Relaxed structures from a DFT study of interstitial N at the Si core of the 90° Shockley partial in SiC (F-43m)

They can include metastable forms and reference structures, such as a clean host or a free molecule. Learned potentials proposed many of the starting structures, and made any amorphous part.

The defect in the dipole's cell (C288NSi288, net moment 1 μB), relaxed in r2SCAN:
577
Lattice="15.0888 -15.1411 0.0158 16.9147 15.1411 -0.0209 0 0 12.3218" pbc="T T T"
Si 17.461 -12.285 0.012
C 12.055 -10.416 0.01
C 17.396 -10.397 0.008
Si 13.837 -9.779 0.009
C 8.443 -7.882 0.016
C 13.824 -7.883 0.006
C 19.137 -7.867 0.005
Si 15.608 -7.254 0.006
Si 20.906 -7.252 0.004
C 15.645 -5.364 0.004
C 20.928 -5.379 0.007
Si 22.701 -4.786 0.023
Si 6.602 -4.698 0.01
Si 17.432 -4.733 0.003
C 22.754 -2.9 0.023
C 27.847 -2.918 0.006
C 6.532 -2.81 0.002
Si 2.879 -2.196 0.007
Si 14.029 -2.198 0
C 2.615 -0.31 0.018
C 14.283 -0.313 0.002
Si 6.129 0.39 0.029
Si 10.865 0.444 0.018
C 16.272 2.21 -0.003
C 27.269 2.157 0.004
Si 18.076 2.842 -0.007
Si 29.045 2.829 -0.008
Si 12.793 2.878 -0.001
C 12.851 4.748 0.004
C 18.15 4.733 0
C 23.549 4.682 0.027
Si 25.352 5.331 0.003
Si 9.346 5.381 -0.009
Si 14.619 5.369 0.001
Si 19.948 5.354 0.003
C 9.341 7.237 0
C 14.631 7.248 0.005
C 19.966 7.252 0.001
Si 11.104 7.849 0.02
Si 16.398 7.884 -0.001
Si 21.756 7.886 0.005
C 11.082 9.712 0.047
C 16.363 9.772 -0.006
C 21.732 9.787 -0.006
Si 12.828 10.353 0.005
Si 18.128 10.408 -0.009
C 18.033 12.297 -0.018
Si 23.544 2.756 0.064
Si 24.525 -2.324 0.169
N 9.226 0.009 0.288
C 25.058 -0.5 0.605
C 26.592 -0.494 1.314
C 13.054 -12.936 1.544
Si 14.816 -12.297 1.548
C 14.739 -10.407 1.548
C 20.031 -10.363 1.536
Si 16.507 -9.771 1.548
C 11.131 -7.887 1.547
C 16.492 -7.884 1.545
C 21.776 -7.879 1.541
Si 12.93 -7.253 1.547
Si 18.262 -7.249 1.545
C 12.966 -5.352 1.545
C 18.293 -5.368 1.543
C 7.546 -5.304 1.548
Si 20.067 -4.751 1.546
Si 9.359 -4.663 1.519
Si 14.772 -4.73 1.544
C 20.151 -2.868 1.538
C 14.879 -2.838 1.543
C 9.388 -2.735 1.464
Si 16.696 -2.205 1.536
Si 11.302 -2.143 1.514
C 22.173 -0.381 1.488
C 11.665 -0.268 1.543
C 16.935 -0.319 1.521
Si 3.477 0.339 1.546
Si 13.458 0.336 1.542
Si 18.76 0.311 1.496
Si 30.176 0.311 1.508
C 3.263 2.228 1.533
C 13.631 2.221 1.539
C 18.958 2.199 1.526
Si 15.415 2.848 1.537
Si 20.794 2.804 1.532
Si 4.983 2.908 1.525
Si 10.193 2.923 1.545
C 15.489 4.735 1.541
C 20.845 4.709 1.541
C 26.244 4.666 1.538
C 10.216 4.78 1.543
Si 6.696 5.406 1.517
Si 11.984 5.374 1.547
Si 17.271 5.367 1.539
C 17.289 7.258 1.54
C 22.666 7.25 1.548
Si 13.746 7.87 1.547
Si 19.07 7.89 1.539
C 13.714 9.747 1.548
C 19.041 9.785 1.534
Si 15.463 10.394 1.535
Si 20.822 10.429 1.533
C 15.373 12.279 1.522
Si 17.112 12.929 1.52
C 16.891 14.821 1.513
Si 11.132 -9.805 1.551
Si 23.547 -7.293 1.551
Si 7.543 -7.234 1.558
C 23.543 -5.445 1.559
Si 25.293 -4.838 1.625
C 3.828 -2.817 1.552
Si 21.926 -2.271 1.552
Si 26.967 -2.33 1.553
Si 5.614 -2.145 1.558
C 5.308 -0.265 1.577
C 8.421 2.376 1.557
Si 26.27 2.727 1.55
Si 22.653 5.328 1.566
C 11.987 7.238 1.557
C 25.265 -2.995 1.714
Si 8.393 0.544 1.7
C 24.384 2.107 1.655
Si 23.921 0.232 1.868
C 29.28 -0.337 3.008
Si 21.342 0.269 3.017
Si 27.404 0.264 2.961
C 15.716 -12.927 3.087
Si 17.465 -12.287 3.09
C 12.051 -10.424 3.087
C 17.395 -10.402 3.087
Si 13.835 -9.783 3.086
Si 19.149 -9.758 3.085
C 8.442 -7.886 3.095
C 13.824 -7.888 3.084
C 19.132 -7.885 3.085
Si 15.608 -7.256 3.084
Si 20.895 -7.269 3.084
Si 10.238 -7.233 3.085
C 15.647 -5.366 3.082
C 20.904 -5.413 3.085
C 10.257 -5.307 3.075
Si 22.671 -4.844 3.092
Si 12.078 -4.701 3.081
Si 17.432 -4.734 3.082
Si 6.653 -4.639 3.092
C 22.678 -3.018 3.088
C 27.85 -2.903 3.101
C 12.156 -2.798 3.081
C 17.536 -2.847 3.077
C 6.647 -2.665 3.093
Si 2.87 -2.198 3.084
Si 14.018 -2.192 3.081
Si 19.326 -2.222 3.075
Si 8.6 -2.112 3.057
C 2.627 -0.307 3.078
C 9.158 -0.289 3.138
C 14.277 -0.308 3.088
C 19.547 -0.334 3.053
Si 0.826 0.322 3.066
Si 16.095 0.323 3.072
Si 10.89 0.36 3.116
C 11.017 2.244 3.083
C 16.28 2.211 3.073
C 21.658 2.157 3.094
C 27.244 2.163 3.063
C 5.823 2.357 3.078
Si 18.083 2.84 3.07
Si 29.034 2.818 3.058
Si 12.79 2.858 3.083
Si 7.556 3.006 3.076
C 12.846 4.737 3.087
C 18.157 4.735 3.076
C 23.546 4.681 3.127
C 7.57 4.84 3.072
Si 25.353 5.327 3.086
Si 9.343 5.405 3.08
Si 14.618 5.364 3.083
Si 19.955 5.358 3.081
C 14.629 7.245 3.085
C 9.34 7.256 3.084
C 19.976 7.264 3.079
Si 11.109 7.849 3.103
Si 16.396 7.883 3.08
Si 21.771 7.904 3.084
C 11.093 9.7 3.129
C 16.361 9.77 3.075
C 21.763 9.829 3.074
Si 12.828 10.358 3.093
Si 18.126 10.406 3.072
C 18.028 12.295 3.061
Si 14.467 12.916 3.054
Si 6.062 0.503 3.153
Si 23.533 2.757 3.184
Si 24.359 -2.347 3.266
C 23.846 -0.513 3.73
C 22.306 -0.501 4.403
Si 8.131 0.525 4.393
C 26.736 -0.38 4.547
C 13.038 -12.94 4.62
Si 14.808 -12.301 4.625
C 14.734 -10.41 4.627
C 20.027 -10.36 4.637
Si 11.151 -9.784 4.628
Si 16.503 -9.774 4.627
C 11.142 -7.877 4.622
C 16.489 -7.887 4.625
C 21.774 -7.864 4.631
Si 18.258 -7.252 4.624
Si 23.547 -7.279 4.641
Si 7.544 -7.234 4.636
Si 12.936 -7.249 4.622
C 12.972 -5.351 4.616
C 18.288 -5.374 4.623
C 23.545 -5.425 4.645
C 7.55 -5.303 4.632
Si 20.061 -4.764 4.623
Si 9.369 -4.672 4.631
Si 14.776 -4.73 4.62
C 20.137 -2.89 4.619
C 3.81 -2.829 4.621
C 9.409 -2.75 4.639
C 14.885 -2.84 4.615
Si 21.908 -2.327 4.61
Si 26.962 -2.272 4.631
Si 11.307 -2.153 4.649
Si 16.698 -2.203 4.615
Si 5.579 -2.141 4.623
C 16.935 -0.317 4.61
Si 3.434 0.337 4.629
Si 13.458 0.337 4.647
Si 18.74 0.316 4.597
Si 30.155 0.308 4.567
C 3.252 2.23 4.621
C 13.644 2.222 4.622
C 18.947 2.206 4.614
C 8.432 2.346 4.594
Si 15.426 2.848 4.616
Si 20.775 2.82 4.619
Si 26.34 2.806 4.636
Si 4.973 2.91 4.625
Si 10.195 2.915 4.617
C 15.494 4.736 4.621
C 20.839 4.72 4.625
C 26.28 4.71 4.621
C 10.214 4.777 4.616
Si 22.647 5.34 4.647
Si 6.689 5.422 4.614
Si 11.985 5.375 4.629
Si 17.275 5.366 4.618
C 11.988 7.239 4.639
C 17.29 7.256 4.619
C 22.664 7.258 4.629
Si 13.749 7.869 4.627
Si 19.071 7.887 4.619
C 13.718 9.742 4.627
C 19.038 9.781 4.612
Si 15.464 10.397 4.614
Si 20.817 10.423 4.612
C 15.371 12.286 4.6
Si 17.112 12.931 4.599
C 16.889 14.823 4.579
Si 25.302 -4.825 4.683
C 25.28 -2.973 4.739
C 5.193 -0.273 4.651
C 11.633 -0.271 4.692
C 24.558 2.141 4.74
Si 24.99 0.259 4.952
C 7.791 -0.292 6.031
Si 21.514 0.26 6.046
Si 8.32 -2.149 6.109
C 19.634 -0.336 6.098
C 29.365 -0.339 6.125
Si 16.104 0.323 6.149
Si 27.57 0.263 6.08
C 21.69 2.158 6.136
Si 7.579 2.952 6.133
C 7.572 4.805 6.144
C 18.032 12.299 6.143
Si 14.473 12.908 6.142
C 15.706 -12.927 6.168
Si 17.454 -12.284 6.17
C 12.056 -10.417 6.17
C 17.392 -10.396 6.169
Si 13.837 -9.78 6.169
Si 19.143 -9.737 6.166
C 8.444 -7.884 6.176
C 13.825 -7.884 6.165
C 19.135 -7.864 6.166
Si 15.609 -7.255 6.166
Si 10.244 -7.247 6.164
Si 20.903 -7.244 6.169
C 15.646 -5.363 6.163
C 20.926 -5.374 6.17
C 10.278 -5.338 6.153
Si 22.701 -4.783 6.184
Si 6.601 -4.697 6.17
Si 12.094 -4.72 6.159
Si 17.433 -4.732 6.162
C 22.754 -2.898 6.184
C 27.848 -2.916 6.167
C 6.523 -2.806 6.164
C 12.204 -2.829 6.155
C 17.54 -2.843 6.157
Si 2.876 -2.195 6.167
Si 14.041 -2.198 6.159
Si 19.338 -2.219 6.151
C 2.62 -0.308 6.177
C 14.316 -0.315 6.16
Si 0.814 0.321 6.156
Si 6.028 0.365 6.182
C 16.283 2.212 6.157
C 27.269 2.157 6.165
C 5.867 2.263 6.154
C 11.08 2.352 6.158
Si 18.082 2.844 6.154
Si 23.544 2.756 6.225
Si 29.045 2.828 6.153
Si 12.831 2.901 6.161
C 18.154 4.735 6.16
C 23.549 4.682 6.188
C 12.87 4.767 6.167
Si 25.352 5.33 6.164
Si 9.341 5.395 6.155
Si 14.632 5.38 6.163
Si 19.95 5.355 6.164
C 9.339 7.247 6.161
C 14.638 7.257 6.166
C 19.967 7.253 6.162
Si 11.105 7.854 6.181
Si 16.402 7.889 6.16
Si 21.756 7.887 6.166
C 11.083 9.717 6.208
C 16.365 9.775 6.155
C 21.731 9.788 6.156
Si 12.829 10.356 6.166
Si 18.129 10.409 6.152
Si 24.525 -2.323 6.33
Si 10.933 0.503 6.274
C 25.058 -0.5 6.766
Si 8.834 0.51 7.312
C 26.592 -0.494 7.476
C 9.418 -2.746 7.608
C 22.172 -0.38 7.649
C 8.452 2.321 7.641
C 13.054 -12.936 7.707
Si 14.815 -12.297 7.711
C 14.739 -10.407 7.71
C 20.025 -10.358 7.695
Si 11.133 -9.807 7.712
Si 16.506 -9.771 7.71
C 11.133 -7.893 7.707
C 16.491 -7.884 7.707
C 21.773 -7.873 7.705
Si 12.932 -7.258 7.707
Si 23.545 -7.29 7.715
Si 7.546 -7.233 7.718
Si 18.26 -7.248 7.707
C 12.971 -5.358 7.704
C 18.292 -5.366 7.705
C 23.543 -5.443 7.721
C 7.553 -5.301 7.705
Si 9.373 -4.671 7.668
Si 14.775 -4.731 7.704
Si 20.066 -4.749 7.709
C 20.15 -2.866 7.7
C 3.823 -2.817 7.714
C 14.886 -2.839 7.703
Si 21.925 -2.271 7.714
Si 26.967 -2.329 7.715
Si 11.346 -2.155 7.677
Si 16.701 -2.203 7.697
Si 5.605 -2.146 7.724
C 11.771 -0.3 7.725
C 16.947 -0.317 7.684
Si 3.465 0.343 7.716
Si 13.514 0.328 7.708
Si 18.766 0.312 7.658
Si 30.179 0.311 7.671
C 3.252 2.23 7.692
C 13.652 2.22 7.7
C 18.962 2.201 7.688
Si 26.27 2.726 7.712
Si 20.796 2.806 7.693
Si 4.968 2.915 7.678
Si 15.429 2.851 7.7
Si 10.203 2.951 7.689
C 15.496 4.737 7.703
C 20.847 4.71 7.703
C 26.245 4.665 7.699
C 10.219 4.799 7.702
Si 22.654 5.329 7.727
Si 6.69 5.413 7.679
Si 11.99 5.383 7.706
Si 17.276 5.369 7.701
C 11.989 7.245 7.718
C 17.291 7.26 7.701
C 22.668 7.252 7.709
Si 13.749 7.874 7.707
Si 19.072 7.891 7.7
C 13.715 9.75 7.709
C 19.041 9.786 7.695
Si 15.465 10.396 7.696
Si 20.821 10.429 7.694
C 15.374 12.281 7.683
Si 17.113 12.931 7.683
C 16.897 14.822 7.677
Si 25.293 -4.837 7.786
C 5.295 -0.261 7.756
C 24.384 2.107 7.816
C 25.265 -2.994 7.875
Si 23.921 0.233 8.029
C 9.138 -0.288 8.995
Si 27.404 0.264 9.122
C 12.051 -10.424 9.25
Si 13.835 -9.783 9.249
Si 19.148 -9.756 9.247
C 13.824 -7.888 9.247
C 19.131 -7.885 9.247
Si 15.608 -7.256 9.247
Si 20.894 -7.271 9.248
Si 10.24 -7.238 9.243
C 15.646 -5.366 9.245
C 20.904 -5.413 9.249
C 10.263 -5.314 9.227
Si 12.086 -4.71 9.241
Si 17.432 -4.734 9.244
C 12.176 -2.813 9.242
C 17.536 -2.846 9.24
C 6.654 -2.668 9.245
Si 2.872 -2.197 9.249
Si 14.032 -2.194 9.243
Si 19.327 -2.221 9.238
Si 8.616 -2.11 9.177
C 19.548 -0.333 9.217
C 29.28 -0.337 9.169
Si 0.829 0.323 9.235
Si 10.892 0.345 9.225
Si 16.112 0.323 9.24
Si 21.342 0.27 9.179
C 11.018 2.236 9.218
C 16.285 2.212 9.239
C 27.244 2.163 9.224
C 5.806 2.367 9.225
Si 18.086 2.842 9.234
Si 29.034 2.818 9.221
Si 12.79 2.855 9.235
Si 7.565 2.958 9.182
C 12.846 4.735 9.243
C 18.158 4.736 9.239
C 7.576 4.809 9.21
Si 25.353 5.326 9.246
Si 9.341 5.4 9.238
Si 14.618 5.363 9.242
Si 19.956 5.359 9.242
C 14.629 7.244 9.245
C 9.338 7.253 9.246
C 19.977 7.265 9.24
Si 16.396 7.883 9.241
Si 21.773 7.905 9.245
C 16.361 9.77 9.236
C 21.765 9.83 9.234
Si 18.126 10.407 9.233
C 18.029 12.297 9.224
Si 14.467 12.916 9.215
C 15.716 -12.927 9.251
Si 17.465 -12.287 9.256
C 17.395 -10.402 9.251
C 8.443 -7.887 9.256
Si 22.67 -4.845 9.254
Si 6.657 -4.638 9.25
C 22.677 -3.019 9.25
C 27.85 -2.904 9.262
C 2.636 -0.305 9.255
C 14.312 -0.31 9.259
Si 5.991 0.512 9.321
C 21.659 2.157 9.257
Si 23.533 2.757 9.345
C 23.546 4.681 9.288
Si 11.107 7.847 9.264
C 11.092 9.699 9.29
Si 12.828 10.357 9.255
Si 24.358 -2.348 9.428
C 23.846 -0.514 9.891
Si 8.081 0.522 10.232
C 22.306 -0.501 10.565
C 26.735 -0.381 10.707
Si 30.153 0.308 10.729
C 8.422 2.305 10.709
C 16.887 14.822 10.741
C 13.039 -12.94 10.782
Si 14.809 -12.301 10.788
C 14.735 -10.41 10.79
C 20.03 -10.359 10.797
Si 11.15 -9.782 10.79
Si 16.504 -9.774 10.79
C 11.141 -7.874 10.785
C 16.489 -7.887 10.788
C 21.779 -7.88 10.788
Si 18.258 -7.253 10.786
Si 23.548 -7.284 10.802
Si 7.545 -7.233 10.796
Si 12.935 -7.249 10.786
C 12.971 -5.352 10.782
C 18.287 -5.374 10.785
C 23.545 -5.429 10.807
C 7.553 -5.303 10.791
Si 20.061 -4.764 10.786
Si 25.302 -4.827 10.845
Si 9.374 -4.675 10.777
Si 14.775 -4.73 10.784
C 20.137 -2.891 10.782
C 3.818 -2.826 10.781
C 9.429 -2.757 10.763
C 14.885 -2.84 10.783
Si 21.908 -2.328 10.772
Si 26.961 -2.273 10.792
Si 11.311 -2.165 10.794
Si 16.698 -2.204 10.781
Si 5.593 -2.144 10.785
C 5.226 -0.271 10.846
C 11.617 -0.282 10.807
C 16.937 -0.318 10.782
Si 3.45 0.335 10.814
Si 13.451 0.334 10.789
Si 18.742 0.316 10.764
C 3.259 2.228 10.786
C 13.629 2.218 10.781
C 18.947 2.205 10.778
Si 15.417 2.846 10.778
Si 20.775 2.82 10.781
Si 26.34 2.806 10.797
Si 4.979 2.915 10.785
Si 10.178 2.889 10.754
C 15.489 4.733 10.782
C 20.839 4.72 10.787
C 26.28 4.71 10.782
C 10.211 4.758 10.77
Si 22.647 5.34 10.809
Si 6.7 5.4 10.766
Si 11.978 5.365 10.785
Si 17.272 5.364 10.779
C 11.985 7.231 10.799
C 17.289 7.255 10.78
C 22.665 7.258 10.79
Si 13.746 7.864 10.787
Si 19.07 7.887 10.78
C 13.716 9.739 10.788
C 19.04 9.782 10.773
Si 15.463 10.395 10.775
Si 20.82 10.424 10.773
C 15.371 12.284 10.761
Si 17.112 12.931 10.761
C 25.279 -2.975 10.9
C 24.558 2.141 10.901
Si 24.99 0.259 11.113
C 7.963 -0.34 11.872
Si 8.344 -2.169 12.223
Si 21.514 0.26 12.208
Si 27.569 0.263 12.241
C 15.711 -12.927 12.33
Si 19.148 -9.74 12.329
Si 10.241 -7.24 12.327
C 10.27 -5.327 12.317
Si 12.087 -4.713 12.323
C 12.189 -2.819 12.32
C 17.539 -2.844 12.321
Si 19.337 -2.22 12.313
C 19.635 -0.337 12.262
C 29.362 -0.341 12.285
Si 0.812 0.32 12.317
Si 16.087 0.322 12.313
C 21.69 2.158 12.298
C 5.876 2.269 12.316
C 11.025 2.294 12.314
Si 7.592 2.921 12.286
C 7.584 4.782 12.301
Si 14.472 12.906 12.302
